DFT results

CuMgGe2O6 (space group C2/c) by r²SCAN+U => formation energy -1.94 eV/atom
MgZrPtAu (space group #216) by r2SCAN => interband ε2 (3 eV) 8.2, interband ε2 (5 eV) 8.9
MoPd2Pt (space group I4/mmm) by r2SCAN => volume 14.9 Å³/atom
YNiAu (space group C2/m) by r2SCAN => unscreened plasma energy of free electrons 3.84 eV, least unscreened plasma energy over polarisations 2.82 eV, lowest plasmon 10.55 eV, plasmonic quality −ε1/ε2 at 633 nm 0.13, sunlight absorbed by an opaque piece 41 %, daylight through a 10 nm film 23 %
Sc8RhZn2 (space group C2/m) by r2SCAN => elastic constant (C44) 48.7 GPa, elastic constant (C55) 14.1 GPa, elastic constant (C66) 47.7 GPa, elastic constant (C15) -0.8 GPa, elastic constant (C25) 1.3 GPa, elastic constant (C35) -2.2 GPa
WSe4At (space group P-1) by r²SCAN+rVV10 => mean Bader basin volume (W) 13.4 Å³, mean Bader basin volume (Se) 27.1 Å³, mean Bader basin volume (At) 46.8 Å³
NaPu2F6 (space group I4/mmm) by r²SCAN+U => net magnetic moment 0.00 μB/atom
SrCuPS4 (space group #82) by r²SCAN+rVV10 => formation energy -0.93 eV/atom
ScNi4Si2 (space group #136) by r2SCAN => volume 12.5 Å³/atom
V2RhIr9 (space group P4/mmm) by r2SCAN => mean Bader charge (V) 1.41 e, mean Bader charge (Rh) 0.14 e, mean Bader charge (Ir) -0.33 e
Sr3InAlO6 (space group #167) by r2SCAN => bulk over shear modulus 1.71, longitudinal sound speed 6.27 km/s, transverse sound speed 3.59 km/s, mean sound speed 3.99 km/s, Debye temperature 499 K, minimum lattice thermal conductivity 1.3 W/(m K)
Mg2ZnSeS2 (space group #36) by r2SCAN => elastic constant (C44) 21.2 GPa, elastic constant (C55) 19.6 GPa, elastic constant (C66) 21.8 GPa
HfZr3Fe8 (space group R3m) by r2SCAN => electrons per atom (filled shells, Hf 5d) 3.1, band centre from the Fermi level (filled shells, Hf 5d) -2.38 eV, electrons per atom (filled shells, Zr 4d) 3.2, band centre from the Fermi level (filled shells, Zr 4d) -2.34 eV, electrons per atom (filled shells, Fe 3d) 6.7, band centre from the Fermi level (filled shells, Fe 3d) -2.56 eV
C12H14BiBr5N2 (space group #14) by r²SCAN+rVV10 => bulk over shear modulus 3.45, longitudinal sound speed 2.81 km/s, transverse sound speed 1.29 km/s, mean sound speed 1.45 km/s, Debye temperature 180 K, minimum lattice thermal conductivity 0.52 W/(m K)
KCo3Fe(PO4)3 (space group #58) by r²SCAN+U => energy above hull 1 meV/atom, density 3.73 g/cm³
MoNiIr2 (space group Pmmn) by r2SCAN => states at the Fermi level per eV per atom of its element (Mo 4d) 0.40, states at the Fermi level per eV per atom of its element (Ni 3d) 0.83, states at the Fermi level per eV per atom of its element (Ir 5d) 0.62